| crystal | space group | case | theory | remark | result | lab value |
|---|---|---|---|---|---|---|
| BiSeBr | P2₁/m | - | DFT (LDA) | - | atomic volume 29.6 Å3/atom | - |
| In₅AlGa₂PAs₇ | Pm | - | hybrid DFT (HSE06) | - | atomic volume 25.9 Å3/atom | - |
| MgAg2F8 | I422 | on the lattice of MgCu2F8 | HSE06+BSE | - | exciton binding energy (lowest direct state) 2.652 eV | - |
| Ni₂Co₃Pd₂ | C2/m | - | EAM (force field) | - | min. optical phonon freq. at Γ (imag. as negative) 113.8 cm^-1 | - |
| Si | Ia3̄ | under uniaxial strain of +2.4% in the [001] direction | hybrid DFT (HSE06) | - | E_strain 5.752 meV per atom; stress along the uniaxial loading direction (positive for tension) 4.338 GPa | - |
| TaW₄MoN₆ | P6̄m2 | biaxially strained by -1.5% in the (112̄0) plane | PET-MAD-S 1.6 (machine-learned potential) | - | atomic volume 10.1 Å3/atom | - |
| tetragonal AgGaS₂ | - | biaxially strained by +3.6% in the (100) plane | r2SCAN0 | - | computed Eg 3.09 eV | unstrained AgGaS2 (chalcopyrite, I-42d): band gap = 2.64 eV (298 K, direct) |
| ZnTiP2O8 | C2/m | - | MACE-MPA-0 (machine-learned potential) | - | K0 44 GPa | - |
| Ca₂NiO₄ | I4/mmm | AFM stacking of FM (001) layers | DFT-PBEsol | - | atomic volume 11.2 Å3/atom | - |
| Mn2GeSe4 | I-42m | -2.4% uniaxial strain along [001], other dimensions held | DFT-PBEsol | doubtful | mh* (harmonic average over directions) 2.248 m₀ | - |
| CsGeTaS₅ | P1̄ | biaxially strained by +1.2% in the (001) plane | PET-OMAD-S (machine-learned potential) | - | atomic volume 26.4 Å3/atom | - |
| C6H6Cl2N2O | P-1 | - | rVV10 | - | mh* (harmonic average over directions) 3.048 m₀; shear modulus (VRH average) 5.64 GPa; Young's modulus (Voigt–Reuss–Hill average) 15.18 GPa; polycrystalline Poisson's ratio ν (Hill average) 0.346 | - |